Simulation summary

compound  space group  system  method  remark  result
one Fe interstitial in carbon-doped oxide (SiCOH) with one in four bridges being CH2  -  q = 0, mean over supercells  r²SCAN  the glass is a bond-switching model  Bader charge of Fe (at the start of migration) 1.06 e; net spin moment (at the start of migration) 4 μB; distance from Fe to its nearest atom (at the start of migration) 1.62 Å; strain energy of the glass (at the start of migration) 4.93 eV
AuAl2 intermetallic  No. 225  Fe(Au) defect  r²SCAN  -  Bader charge of Fe -3.71 e; magnetic moment of Fe 1.84 μB; relaxation volume -4.9 Å³; shortest Fe-Al distance 2.49 Å
Ta4N5 (tantalum nitride)  No. 87  Fe(i) defect  r²SCAN  -  Bader charge of Fe 1.10 e; magnetic moment of Fe 3.10 μB; relaxation volume 4.3 Å³; shortest Fe-N distance 2.19 Å